First-principles data

compound & symmetry & system & functional & remark & ΔE$_{f}$ [eV] \\
\hline
scheelite-type CaSeO$_{4}$ & - & neutral vacancy on the selenium sublattice, 24-atom cell, chemical potentials of the pure elements & r2SCAN+D3(BJ) & doubtful: it includes the strain energy of another functional's geometry & 6.76 \\
monoclinic MgSiO$_{3}$ & C2/m, #12 & neutral vacancy on the magnesium sublattice, 30-atom cell, chemical potentials of the pure elements & SevenNet-l3i5 (machine-learned potential) & - & 7.43 \\
tetragonal Pb$_{2}$TiSnO$_{6}$ & I4mm, #107 & neutral vacancy on the oxygen sublattice (site 2 of 3), 30-atom cell, chemical potentials of the pure elements & DFT (LDA) & doubtful: it includes the strain energy of another functional's geometry & 3.17 \\
tetragonal YPtGa$_{3}$ & I$\bar{4}$m2, #119 & neutral platinum on the gallium site (5-fold site), 25-atom cell, chemical potentials of the pure elements & DFT-PBEsol & - & -0.26 \\
trigonal ZrTiN$_{2}$ & P3m1, #156 & neutral vacancy on the zirconium sublattice, 36-atom cell, chemical potentials of the pure elements & DFT (r2SCAN) & - & 3.57 \\
tetragonal Mg$_{3}$H$_{2}$Cl$_{4}$ & I4/mmm, #139 & neutral vacancy on the magnesium sublattice (6-fold site), 36-atom cell, chemical potentials of the pure elements & DFT-PBEsol & - & 5.47 \\
K2TaNbO6 & Pm & neutral O vacancy (site 1 of 5), 30-atom cell, from the pure elements & SevenNet-l3i5 (machine-learned potential) & - & 5.08 \\
orthorhombic SnGeO$_{4}$ & Pnc2, #30 & neutral tin on the germanium site, 24-atom cell, chemical potentials of the pure elements & SevenNet-l3i5 (machine-learned potential) & - & -0.08 \\
cubic Ga$_{4}$P$_{3}$N & P$\bar{4}$3m, #215 & neutral phosphorus on the gallium site, 32-atom cell, chemical potentials of the pure elements & DFT-PBE & - & 1.23 \\
face-centered cubic Hf & - & neutral hafnium self-interstitial, 27-atom cell, chemical potentials of the pure elements & DFT-PBE & - & 4.51 \\
trigonal SnSi$_{4}$C$_{5}$ & P3m1, #156 & neutral interstitial hydrogen, 40-atom cell, chemical potentials of the pure elements & PBEsol+D3(BJ) & doubtful: it includes the strain energy of another functional's geometry & 1.57 \\
orthorhombic In$_{3}$GaP$_{2}$As$_{2}$ & Amm2, #38 & neutral arsenic on the indium site (site 1 of 2), 32-atom cell, chemical potentials of the pure elements & PET-OMat-S (machine-learned potential) & - & 1.41 \\
C15 TaV2 & Fd-3m & neutral H interstitial, 24-atom cell, V-rich & DFT-PBEsol & - & -0.81 \\
tetragonal Cu$_{2}$As & P4/nmm, #129 & neutral interstitial nitrogen, in the copper-rich limit, using a cell of 24 atoms & DFT-PBE & doubtful: it includes the strain energy of another functional's geometry & 2.95 \\
rhombohedral Ga$_{5}$ScN$_{6}$ & R3, #146 & neutral nitrogen self-interstitial, 24-atom cell, chemical potentials of the pure elements & DFT-PBEsol & - & 3.21 \\
delafossite AgAlO2 & R-3m & neutral Ag vacancy, 28-atom cell, from the pure elements & TPSS & doubtful: it includes the strain energy of another functional's geometry & 1.17 \\
trigonal WMoSeTe$_{3}$ & P3m1, #156 & neutral tungsten on the molybdenum site, 24-atom cell, chemical potentials of the pure elements & rev-vdW-DF2 & - & 0.50 \\
cubic Be$_{4}$NiSi & F$\bar{4}$3m, #216 & neutral vacancy on the beryllium sublattice, 24-atom cell, chemical potentials of the pure elements & PET-OMat-S (machine-learned potential) & - & 0.19 \\
2H-CuScO2 & P63/mmc & neutral Cu vacancy, 32-atom cell, from the pure elements & MACE-MPA-0+D3(BJ) (machine-learned potential) & - & 1.00 \\
HfTe$_{2}$ & - & neutral vacancy on the hafnium sublattice in a sheet, in the tellurium-rich limit, using a cell of 36 atoms & PET-OMAD-S (machine-learned potential) & - & 2.00 \\
A15 Zr3Au & Pm-3n & neutral Zr vacancy, 32-atom cell, Zr-rich & DFT-PBE & - & 2.23 \\
monoclinic HfPtS$_{2}$Se$_{2}$ & Pm, #6 & neutral vacancy on the hafnium sublattice, 24-atom cell, chemical potentials of the pure elements & DFT (LDA) & doubtful: it includes the strain energy of another functional's geometry & 7.55 \\
orthorhombic SnGeHf$_{2}$O$_{8}$ & Cmm2, #35 & neutral vacancy on the oxygen sublattice (site 3 of 4), 24-atom cell, chemical potentials of the pure elements & DFT-PBE & - & 4.04 \\
WMoSSe3 & P3m1 & neutral Se-on-W antisite, under -2% of biaxial strain in the (0001) plane, 24-atom cell, from the pure elements & DFT-PBEsol & doubtful: it includes the strain energy of another functional's geometry & 5.86 \\